gas-phase dissociation Ni(OH)(hfac) → Ni(OH) + hfac, hfac: hexafluoroacetylacetonato by ωB97M-V//ωB97X-D3(BJ) (remark: not checked against measurements) → bond dissociation energy at 0 K 4.33 eV
BP (space group F-43m), Mn_B substitutional defect at a 30° Shockley partial with B core, Burgers vector 1/6⟨112⟩, line along ⟨110⟩, glide plane (111), core structure: glide set, with its core atoms paired along the line, one defect per 12.8 Å of line by r²SCAN → distance from Mn to its nearest atom (at the core, charge 0) 2.10 Å, Löwdin charge of Mn (at the core, charge 0) 0.94 e, Hirshfeld moment of Mn (at the core, charge 0) 3.47 μB, distance of its best site from the core's centre (charge 0) 2.3 Å, excess Voronoi volume of its best site in the clean core (charge 0) 3.5 %
SiH3(NMe2) adsorbed on hydroxylated monoclinic ZrO2(-111), with 2.3 terminal OH, 2.3 bridging OH and 2.3 H2O per nm², coverage 0.75 per nm², intact by ωB97M-V//r2SCAN+rVV10 (remark: not checked against measurements) → adsorption energy (negative if bound) -1.06 eV
CdI2-type HfS2, Pd_{i}, under the most favourable growth conditions for the dopant, Δμ_Pd = -0.06 eV relative to the elemental phase by r2SCAN+rVV10 with HSE06 band edges (remark: a lower state may be missing; not checked against measurements) → formation energy with Fermi level at valence band top (charge +2) -1.15 eV, formation energy with Fermi level at valence band top (charge +1) -0.48 eV, formation energy with Fermi level at valence band top (charge 0) 0.26 eV, formation energy with Fermi level in mid gap 0.26 eV
a-InGaO (In:Ga = 2:1), O atom (bonded to 3 In and 1 Ga at 1.93 to 2.25 Å), defect-free quenched configuration #4 by LAK on r2SCAN geometries (remark: such values missed their lab check; a learned potential made the glass) → quadrupole coupling C_Q of ¹⁷O 2.29 MHz
a-InGaO (In:Ga = 3:1), In atom (neighbours O at 2.04, 2.05, 2.14 and 2.31 Å; nearest metal Ga at 3.09 Å; 2.71 Å from the defect) at an O vacancy (charge +2; the missing O was bonded to 2 In and 1 Ga; nearest metals Ga at 2.1 Å, In at 2.5 Å, In at 2.7 Å, In at 3.1 Å and In at 3.2 Å) by LAK ΔSCF on r2SCAN geometries (remark: not checked against measurements; a learned potential made the glass; without the cell's charged background, about 0.2 eV higher per unit of positive charge) → core-level In 3d binding-energy shift (relative to its element's mean in the defect-free film) 0.75 eV
amorphous In-Ga-Zn oxide (In:Ga:Zn = 2:3:1), O atom (bonded to 1 In and 2 Ga; 2.33 Å from the defect) at an O vacancy with one H 2.9 Å away (charge -1; as H on metal; the missing O was bonded to 1 In and 2 Ga; the metals nearest to the vacant site are Ga at 1.4 Å, Ga at 1.6 Å, In at 2.2 Å, Ga at 2.8 Å and Ga at 3.5 Å) by r²SCAN (remark: such values missed their lab check; a learned potential made the glass; metals trap two of the electrons, and in HSE06 such forms are almost never as stable as charge +1) → quadrupole coupling C_Q of ¹⁷O 6.00 MHz, field-gradient asymmetry η 0.41
monoclinic HfO2 (space group P2_1/c), N_{O}–Nb_{Hf}, charge -1, spin 1/2, on the O site with 4 Hf at a mean 2.20 Å, about C1 symmetry, nucleus: Hf with 6 O at 2.06 to 2.25 Å and 1 N at 2.12 Å, 3.34 Å from the atom with the most spin, mean of 2 alike by DD-PBE0 on HSE06 geometries (remark: hardly checked against measurements for such a metal; the isotropic part lacks core polarization) → isotropic ¹⁷⁷Hf hyperfine coupling a 19.7 MHz, axial ¹⁷⁷Hf hyperfine coupling b (A∥ = a + 2b) -0.47 MHz
rutile GeO2 (space group P4_2/mnm), Hg_{Ge}, charge +1, spin 1/2, about D2h symmetry, nucleus: Ge with 6 O at 1.86 to 1.94 Å, 3.49 Å from the atom with the most spin, mean of 4 alike by r2SCAN on HSE06 geometries → quadrupole coupling eQVzz/h of ⁷³Ge 17.0 MHz, net spin on the atom (in its Voronoi cell) 0.000 electrons
TiN(100) surface carrying 16.8 adsorbed sulfur atoms per nm², with no adsorbates beforehand, reaction S(g) → S(surface), 0.71 nm² slab cell by r2SCAN+rVV10 (remark: not checked against measurements; a rebuilt layer, which a real surface needn't reach; the slab may be too thin) → mean reaction energy (from zero up to this coverage) -3.37 eV
gas-phase dissociative electron attachment e⁻ + Sc(OH)(OiPr)2 → Sc(OiPr)2 + OH⁻ by B2GP-PLYP-D3(BJ)//ωB97X-D3(BJ) (remark: not checked against measurements) → thermochemical threshold energy at 0 K 3.68 eV
InGaZnO4 quenched into the amorphous state at 3 K ps⁻¹, O atom (bonded to 2 In and 2 Zn; to 1 In and 2 Zn without the defect; 2.53 Å from the defect) at an O vacancy with one H 2.2 Å away (charge -1; as H on metal; the missing O was bonded to 1 In, 1 Ga and 2 Zn; the metals nearest to the vacant site are Ga at 1.7 Å, Zn at 1.8 Å, Zn at 2.3 Å, In at 2.4 Å and Zn at 2.9 Å) by r²SCAN (remark: such values missed their lab check; a learned potential made the glass; metals trap two of the electrons, and in HSE06 such forms are almost never as stable as charge +1) → quadrupole coupling C_Q of ¹⁷O -3.37 MHz, field-gradient asymmetry η 0.78